| Formula | System | Functional | Remark | Result |
|---|---|---|---|---|
| Ia-3 In2O3 with 4.8×10²⁰ Si atoms/cm³ occupying 1.56% of the In positions | periodic array of neutral dopants, site beside 6 O, at the undoped r2SCAN lattice, site symmetry -3, no spin-orbit coupling | DFT-r2SCAN | not checked against measurements; another form is close in energy, and other methods may prefer it | Fermi energy measured from the bottom of the conduction band in the dopant-free host with as many added electrons and a uniform neutralizing background 0.846 eV |
| one F atom replacing one O atom in amorphous Ga-Zn oxide (Ga:Zn atomic ratio 2:1) | at an O site originally bonded to Ga at 1.83 Å, Ga at 1.94 Å, Zn at 2.09 Å | DFT-r2SCAN | a learned potential made the glass; not checked against measurements; one site in one model | Fermi level, counted upwards from the conduction band minimum, at which the ion takes two electrons and parts into a neutral O vacancy and a distant ion (charge +1) 0.37 eV |